Simulation summary

1. Nb3Hf5N8 (space group #10), -1.5% uniaxial strain along [100]: DFT (PBE) maximum first-shell bond length around nitrogen 2.347 Å, average lateral strain 0.437 %
2. ZrHfPb2O6 (space group #107), -2% biaxial strain in the (110) plane: PET-OMat-S (machine-learned potential) strain-induced change in total energy 9.818 meV per atom, average in-plane stress (tensile positive) -5.681 GPa
3. Mn2CoPd (space group P4/mmm): DFT (PBEsol) mean atomic volume 12.8 Å³ per atom
4. In3Ga4AlSb8 (space group Pm): r²SCAN+rVV10 (remark: doubtful: the gap is so narrow that the bands may be inverted) reciprocal of the direction-averaged inverse hole effective mass 0.054 m0